First-principles data

formula  symmetry  case  functional  remark  result
4H-silicon carbide  P63mc  B-for-Si substitution complexed with a Sc-for-Si substitution, 4H polytype, charge 0, on the Si site with 4 C at 1.88 to 1.89 Å, atom: B with 4 C at 1.61 to 1.84 Å, part of the defect  r²SCAN  -  ground-state partial charge on boron from Bader analysis 1.76 e
an extra B atom in amorphous Ta40W35Si25  -  relaxed from the largest voids, mean over sites  r²SCAN  a learned potential made the glass  Bader charge of B at the transition state of the easiest hop -1.41 e; atoms-in-molecules (AIM) volume of B at the saddle of the easiest diffusion jump 11.6 Å³; local magnetic moment of B at the transition state of the lowest-barrier jump 0 μ_B; distance from B to its nearest atom at the easiest hop's saddle 2.05 Å
TiAlN2  I41/amd  B migration by the interstitial mechanism, on the way B takes a site of N and pushes that atom out, at the highest saddle for diffusion in three dimensions, B next to 2 N and 1 Al  r²SCAN  -  QTAIM atomic charge q(B) 0.16 e; B Bader volume 6.7 Å³
c-boron nitride  -  N vacancy complexed with an interstitial H atom, defect charge of +2  r²SCAN  the H fills the vacancy  Bader effective charge of an individual B atom at a distance of 1.6 Å from the defect center 2.10 e; avg. Bader charge (3 B sites, 1.9 Å from defect center) 2.15 e; avg. Bader charge (3 N sites, 2.4 Å from defect center) -2.19 e; avg. Bader charge (5 N sites, 2.5 Å from defect center) -2.20 e; avg. Bader charge (3 N sites, 2.6 Å from defect center) -2.19 e
V2AlC (vanadium aluminum carbide)  P63/mmc  B bound to the Al vacancy, boron with 6 V and 6 Al in its coordination shell  r²SCAN  -  QTAIM atomic charge q(B) -1.23 e; B Bader volume 16.2 Å³
an extra B atom in amorphous TaN  -  in one cell, at the highest saddle of the easiest endless path, with nearby atoms N 1.39, Ta 2.13, Ta 2.33, Ta 2.36 Å away  r²SCAN  a learned potential made the glass  Bader charge QB of boron 0.07 e; approximate partial volume of B 6.1 Å³; maximum host-atom displacement (N atom) 1.32 Å